Simulation summary

We ran HSE06 on AuAlSnS4 in I-4 (on the lattice of AgAlSnS4) (remark: without LO-TO splitting) and found that its highest optical phonon frequency at Γ is 444 cm-1.